First-principles data

formula  space group  case  functional  remark  result
c-diindium trioxide  -  N_O, 1E20 defects/cc, defect charge -1, free-carrier scattering off  r²SCAN + T-matrix and Boltzmann transport  this method missed its lab check on dopants that give free carriers; the defect's scattering is probably a little low  mean phonon-defect scattering rate from the force-constant change alone (0.5 THz) 0.0032 ns⁻¹; mean phonon-defect scattering rate from the force-constant change alone (1 THz) 0.051 ns⁻¹; mean phonon-defect scattering rate from the force-constant change alone (1.5 THz) 0.27 ns⁻¹; mean phonon-defect scattering rate from the force-constant change alone (2 THz) 0.95 ns⁻¹; mean phonon-defect scattering rate from the force-constant change alone (3 THz) 5.5 ns⁻¹; mean phonon-defect scattering rate from the force-constant change alone (4 THz) 10 ns⁻¹
Ge(110) terminated with 1 ML H (one per top Ge atom) and loaded with 0.7 HF/nm²  -  in-plane supercell area: 1.36 nm2  RPBE//r²SCAN+rVV10  a rebuilt layer, which a real surface needn't reach; r2SCAN+rVV10 missed its lab check on level shifts  shift of the vacuum level from the unmodified surface (against the potential deep in the slab) 0.41 eV
amorphous Zn2SiO4  -  reaction Si-O + H2 → Si-H + H-O of one molecule with one Si-O bond, at one 1.6 Å bond picked for a low transition state, with the attacked Si bonded to 4 O, and the leaving O to 1 Si and 1 Zn at an angle of 109° to the bond  rev-vdW-DF2 on r²SCAN+rVV10 geometries  barely checked against measurements; a learned potential made the glass; probably about 0.2 eV too low, to judge by coupled cluster on molecules; the search is unsure in glasses with a metal; reducing the cations instead may be far more favourable; the highest of 2 saddles; a higher saddle may lie on the way  transition-state energy (relative to the free gas and the empty glass) 1.07 eV
clean GaAs(110), strained by +3.0% in its plane  -  neutral Zn atom on Ga's site, 1.44 nm² cell  rev-vdW-DF2//r²SCAN+rVV10  r2SCAN+rVV10 missed its lab check  segregation energy from the sixth atomic layer to the top atomic layer (negative if favourable) -0.07 eV; segregation energy from the sixth atomic layer to the second atomic layer (negative if favourable) 0.02 eV; segregation energy from the sixth atomic layer to the third atomic layer (negative if favourable) -0.03 eV; segregation energy from the sixth atomic layer to the fourth atomic layer (negative if favourable) -0.01 eV
Ca_i in amorphous ZrO₂  -  EF − E_VBM = Eg/2  HSE06 on r²SCAN geometries  not checked against measurements; a learned potential made the glass  most stable charge state 2 e
cubic boron nitride  -  Cr_B, overall spin moment 3 μB when the defect charge is 0, 4 μB when it is -1  hybrid DFT (HSE06)  such barriers missed their lab check, and real ones can be far lower  classical capture barrier from the configuration-coordinate curves (electron capture at charge 0) 0.48 eV; Marcus capture barrier (electron capture at charge 0) 0.41 eV
ZrN (zirconium(III) nitride)  Fm-3m, #225  Bi_Zr  DFT (r2SCAN)  not checked against measurements  solution energy (against bulk Bi and bulk Zr) 7.67 eV
Bi solute at the Σ19 (116)/[1-10] symmetrical tilt grain boundary of bcc Mo  -  one solute per 0.61 nm² of boundary area  DFT (r2SCAN)  not checked against measurements  free-surface segregation energy from a substitutional site in bulk Mo (negative if bound) (solute at its most stable site on either fracture surface) -4.75 eV